1. the gas-phase reaction Al(N(CH3)2)2(CH3O) → AlH(N(CH3)2)2 + HCHO: RPBE//PBE0-D3(BJ) (remark: not checked against measurements) Δ_rH(298 K) 166.2 kJ mol⁻¹
2. gas-phase protolysis Si(CH3)3(N(CH3)2) + N2H4 → Si(CH3)2(N(CH3)2)(NHNH2) + CH4: PW6B95-D3(BJ)//ωB97X-D3(BJ) Δ_rH(298 K) -72.9 kJ mol⁻¹
3. bimolecular gas-phase exchange TiI4 + Al(C2H5)3 → Ti(C2H5)I3 + Al(C2H5)2I: ωB97M-V//ωB97X-D3(BJ) (remark: not checked against measurements) Δ_rH(298 K) -34.4 kJ mol⁻¹, reaction Gibbs energy Δ_rG at 100 °C and 1 bar -45.2 kJ mol⁻¹, reaction Gibbs energy Δ_rG at 200 °C and 1 bar -48.6 kJ mol⁻¹, reaction Gibbs energy Δ_rG at 300 °C and 1 bar -52.2 kJ mol⁻¹, reaction Gibbs energy Δ_rG at 400 °C and 1 bar -55.9 kJ mol⁻¹
4. bimolecular gas-phase exchange AlCl3 + Al(C2H5)3 → Al(C2H5)Cl2 + Al(C2H5)2Cl: PW6B95-D3(BJ)//ωB97X-D3(BJ) (remark: not checked against measurements) Δ_rH(298 K) -40.0 kJ mol⁻¹
5. gas-phase reaction ZnBr2 → ZnBr + Br: ωB97M-V//PBE0-D3(BJ) Δ_rH(298 K) 365.8 kJ mol⁻¹
6. gas-phase reaction Al(CH3)F2 → AlF2 + CH3: optB88-vdW//PBE0-D3(BJ) (remark: not checked against measurements) Δ_rH(298 K) 332.5 kJ mol⁻¹
7. gas-phase reaction CH3N(CH3)CH2CH2NCH2 → CH3N(CH2)CH3 + CH2NCH2: r²SCAN+rVV10//PBE0-D3(BJ) (remark: not checked against measurements) Δ_rH(298 K) 242.5 kJ mol⁻¹
8. gas-phase reaction CH3CH2CHCH2 → CH2CHCH2 + CH3: optB88-vdW//PBE0-D3(BJ) Δ_rH(298 K) 293.2 kJ mol⁻¹
9. SiHCl3 + CH3CH(CH3)OH → SiCl3OCH(CH3)2 + H2 (gas-phase protonolysis): CCSD(T)//ωB97X-D3(BJ) Δ_rH(298 K) -109.6 kJ mol⁻¹
10. bimolecular gas-phase exchange B(CH3)3 + AlH3 → BH(CH3)2 + AlH2(CH3): PW6B95-D3(BJ)//ωB97X-D3(BJ) (remark: not checked against measurements) Δ_rH(298 K) 6.2 kJ mol⁻¹
11. gas-phase reaction Al(CH3CH(CH2)CH3)2(CH3) → AlH(CH3CH(CH2)CH3)(CH3) + CH3C(CH2)CH3: ωB97M-V//PBE0-D3(BJ) (remark: this method missed its lab check) Δ_rH(298 K) 105.4 kJ mol⁻¹
12. bimolecular gas-phase exchange Pt(CH2CHCH2)2 + Al(CH3)3 → Pt(CH2CHCH2)(CH3) + Al(CH2CHCH2)(CH3)2: r²SCAN-D4//ωB97X-D3(BJ) (remark: not checked against measurements) Δ_rH(298 K) 109.4 kJ mol⁻¹
13. gas-phase insertion Pt(CH3)2(cod) + SiF2 → Pt(SiF2CH3)(CH3)(cod), cod: 1,5-cyclooctadiene: PBE0-D3(BJ)//ωB97X-D3(BJ) (remark: the same calculation in ωB97M-V missed its lab check on transition metals' reaction enthalpies) Δ_rH(298 K) -265.1 kJ mol⁻¹
14. gas-phase reaction CH3C(NH)NH2 → CH2C(NH)NH2 + H: rev-vdW-DF2//PBE0-D3(BJ) (remark: not checked against measurements) Δ_rH(298 K) 393.3 kJ mol⁻¹
15. gas-phase reaction Rh(Me-amd)(CO)2 + NH3 → Rh(NH2)(CO)2 + HMe-amd, Me-amd: N,N'-dimethylacetamidinato: CCSD(T)//PBE0-D3(BJ) (remark: not checked against measurements) ΔH_rxn at 298 K 138.9 kJ mol⁻¹
16. the gas-phase reaction Ga(OEt)3 → Ga(OH)(OEt)2 + C2H4: ωB97M-V//PBE0-D3(BJ) (remark: not checked against measurements) ΔH_rxn at 298 K 52.7 kJ mol⁻¹, ΔG (298 K, 1 bar) 2 kJ mol⁻¹, ΔG (500 K, 1 bar) -35 kJ mol⁻¹, ΔG (700 K, 1 bar) -73 kJ mol⁻¹
17. gas-phase reaction SiHMe(OEt)2 → SiH2Me(OEt) + MeCHO: ωB97M-V//PBE0-D3(BJ) (remark: not checked against measurements) ΔH_rxn at 298 K 178.7 kJ mol⁻¹, ΔG (298 K, 1 bar) 127 kJ mol⁻¹, ΔG (500 K, 1 bar) 91 kJ mol⁻¹, ΔG (700 K, 1 bar) 55 kJ mol⁻¹
18. gas-phase reaction MoO2Br2 + Si(CH3)(OSiH3)3 → MoO2(CH3)Br + SiBr(OSiH3)3, second reactant: a molecular model of a methyl; surface modeled: a low-k organosilicate: ωB97M-V//ωB97X-D3(BJ) (remark: not checked against measurements) Δ_rH(298 K) 37.8 kJ mol⁻¹, reaction Gibbs energy Δ_rG at 100 °C and 1 bar 28.9 kJ mol⁻¹, reaction Gibbs energy Δ_rG at 200 °C and 1 bar 27.0 kJ mol⁻¹, reaction Gibbs energy Δ_rG at 300 °C and 1 bar 25.1 kJ mol⁻¹, reaction Gibbs energy Δ_rG at 400 °C and 1 bar 23.2 kJ mol⁻¹
19. CuCl + H2O → CuH(OH)Cl (gas phase, oxidative addition): r²SCAN-D4//ωB97X-D3(BJ) (remark: the same calculation in ωB97M-V missed its lab check on transition metals' reaction enthalpies; a species has a lower, rearranged form; a species is a high-lying triplet, not what would really form) Δ_rH(298 K) 144.6 kJ mol⁻¹
20. the gas-phase reaction BH2(SMe) → BH + MeSH: ωB97M(2)//PBE0-D3(BJ) (remark: not checked against measurements) ΔH_rxn at 298 K 457.1 kJ mol⁻¹
21. gas-phase reaction Si(OEt)4 + HF → SiF(OEt)3 + EtOH: PBE0-D3(BJ) (remark: not checked against measurements) ΔH_rxn at 298 K -32.4 kJ mol⁻¹, ΔS_rxn at 298 K and 1 bar 57 J/(mol K)
22. the gas-phase abstraction ZrCl4 + H → ZrCl3 + HCl: ωB97M-V//ωB97X-D3(BJ) (remark: this method missed its lab check on transition metals' reaction enthalpies) Δ_rH(298 K) 39.5 kJ mol⁻¹, reaction Gibbs energy Δ_rG at 100 °C and 1 bar 20.5 kJ mol⁻¹, reaction Gibbs energy Δ_rG at 200 °C and 1 bar 15.7 kJ mol⁻¹, reaction Gibbs energy Δ_rG at 300 °C and 1 bar 11.3 kJ mol⁻¹, reaction Gibbs energy Δ_rG at 400 °C and 1 bar 7.1 kJ mol⁻¹
23. gas-phase reaction Rh(EtCp)(chd) → Rh(cyclo[CH2CHCHCHCHCH]) + EtCpH, EtCpH: 1-ethylcyclopentadiene, chd: 1,3-cyclohexadiene: ωB97M-V//PBE0-D3(BJ) (remark: not checked against measurements; a ground state's spin is unsure) Δ_rH(298 K) 345.9 kJ mol⁻¹
24. gas-phase reaction Al(acac)(CH3)2 → Al(CH3C(O)CHC(CH2)O)(CH3) + CH4, acac: acetylacetonate: rev-vdW-DF2//PBE0-D3(BJ) (remark: the same calculation in ωB97M-V missed its lab check) Δ_rH(298 K) 90.5 kJ mol⁻¹
25. the gas-phase reaction CH3CH2CH3 → C2H5 + CH3: optB88-vdW//PBE0-D3(BJ) Δ_rH(298 K) 356.8 kJ mol⁻¹
26. gas-phase reaction MoOF4 + SiH(OSiH3)3 → Mo(Si(OSiH3)3)(OH)F4, second reactant: a molecular model of a hydride; surface modeled: silica: PBE0-D3(BJ)//ωB97X-D3(BJ) (remark: not checked against measurements; a species has a lower, rearranged form) Δ_rH(298 K) 84.2 kJ mol⁻¹
27. gas-phase reaction Rh(EtCp)(chd) → Rh(chd) + EtCp, chd: 1,3-cyclohexadiene: optB88-vdW//PBE0-D3(BJ) (remark: not checked against measurements; a structure keeps a stray imaginary mode) Δ_rH(298 K) 425.1 kJ mol⁻¹
28. RhCl(CO)2 + CH3CH2I → Rh(C2H5)ClI(CO)2 (gas phase, oxidative addition): PW6B95-D3(BJ)//ωB97X-D3(BJ) (remark: the same calculation in ωB97M-V missed its lab check on transition metals' reaction enthalpies) Δ_rH(298 K) -71.7 kJ mol⁻¹
29. gas-phase reaction PH2(iPr) → PH + C3H8: ωB97M(2)//PBE0-D3(BJ) (remark: not checked against measurements) ΔH_rxn at 298 K 196.8 kJ mol⁻¹
30. gas-phase reaction ScCl3 + H2O → ScCl2(OH) + HCl: r²SCAN-D4//PBE0-D3(BJ) (remark: not checked against measurements) ΔH_rxn at 298 K 27.6 kJ mol⁻¹
31. the gas-phase addition OsO4 + Si2H6 → OsO2(SiH3O)2: PW6B95-D3(BJ)//ωB97X-D3(BJ) (remark: not checked against measurements) Δ_rH(298 K) -278.1 kJ mol⁻¹
32. gas-phase oxidative addition MoCp(CO)(NO) + Si2H6 → Mo(SiH3)2Cp(CO)(NO): PW6B95-D3(BJ)//ωB97X-D3(BJ) (ωB97X-V for some structures) (remark: the same calculation in ωB97M-V missed its lab check on transition metals' reaction enthalpies) Δ_rH(298 K) -177.4 kJ mol⁻¹